According to rev-vdW-DF2, the band of the antisymmetric N-H stretch of NH2 bonded to Si (the higher in wavenumber of 2 such; one mode per cell) at the reacting site before the step N-H* + Hf(NMe2)4 → N-Hf(NMe2)3* + HNMe2 on amorphous Si3N4 slab bearing 4.3 NH2 and 4.3 NH per square nanometer of surface (supercell cross-section 1.2 nm²) (remark: such values missed their lab check in r2SCAN+rVV10; one small patch, and a learned potential made the glass) has a harmonic frequency of 3500 1/cm.
According to DFT-PBEsol, the band of the Hf-O stretch of OH bonded to Hf and Zr (one mode per cell) at the reacting site after the step Zr-O-H* + HfCl4 → Zr-O-HfCl3* + HCl (earlier: ZrCl4 binds at O-H and loses Cl as HCl, then H2O replaces the grafted group's Cl with OH, releasing HCl (three times)) on α-cristobalite SiO2(101) with 4.9 single silanols per nm² (1.6 nm² cell) (remark: such values missed their lab check in r2SCAN+rVV10; the product may have lower forms; less sure, as it couples to atoms that were held) has a harmonic frequency of 395 1/cm.